DFT results

HgMgSe2 [I-42d] was studied in PBEsol, where its GH equals 14.38 GPa, its isotropic Young's modulus in the Voigt–Reuss–Hill (VRH) scheme equals 39.30 GPa, its elastic stiffness c11 equals 58.83 GPa, its elastic stiffness c12 equals 43.10 GPa, its elastic stiffness c13 equals 43.91 GPa and its elastic stiffness c33 equals 62.15 GPa.
Within MACE-MPA-0 (machine-learned potential), RuRh2Co [R-3m] is found to have a GH of 144.9 GPa, an isotropic Young's modulus in the Voigt–Reuss–Hill (VRH) scheme of 368.9 GPa, an elastic stiffness c11 of 500.8 GPa, an elastic stiffness c12 of 180.9 GPa, an elastic stiffness c13 of 143.5 GPa and an elastic stiffness c33 of 503.2 GPa.
Within PET-OMAD-S (machine-learned potential), Au2SnBi [P-6m2] is found to have a GH of 19.81 GPa, an isotropic Young's modulus in the Voigt–Reuss–Hill (VRH) scheme of 55.09 GPa, an elastic stiffness c11 of 104.6 GPa, an elastic stiffness c12 of 69.66 GPa, an elastic stiffness c13 of 69.38 GPa and an elastic stiffness c33 of 136.1 GPa.
Pt2AuCu3Pd2 [Fmmm] was studied in EAM (force field), where its GH equals 52.38 GPa, its isotropic Young's modulus in the Voigt–Reuss–Hill (VRH) scheme equals 143.6 GPa, its highest zone-center phonon frequency of the computed cell equals 227.1 1/cm, its ΔH_mix relative to Pt2AuCu5 (I4/mmm) and Pt2AuPd5 (I4/mmm) equals -3.419 meV atom⁻¹, its Poisson's ratio (Voigt–Reuss–Hill average) equals 0.371 and its longitudinal sound velocity vl (polycrystalline) equals 4.138 km s⁻¹.